An ordered monolayer of the silanetriol C18H40O3Si (O-H* + R-Si(OH)3 → O-Si(OH)2R* + H2O, R = octadecyl) on α-Al$_{2}$O$_{3}$(1$\bar{1}$02), hydroxylated with 4.1 singly coordinated (terminal) OH and 4.1 bridging OH per nm² (4.11 molecules/nm², 1 per cell) was studied in r2SCAN+rVV10 on rev-vdW-DF2 geometries (remark: this kind of calculation missed its lab check; such changes were mostly too negative; the silanes aren't cross-linked), where its coating-induced work function change Δφ from the vacuum level shift under flat-band conditions equals -0.12 eV.
An ordered monolayer of the thiol C6H6S (R-SH → RS* + H*, R = phenyl, H* on a surface anion) on (001) face of bare monoclinic ZrO$_{2}$ (2.48 molecules/nm², 2 per cell) was studied in rev-vdW-DF2 (remark: this kind of calculation missed its lab check; such changes were mostly too negative; the surface may rebuild to a lower form), where its coating-induced work function change Δφ from the vacuum level shift under flat-band conditions equals -0.75 eV.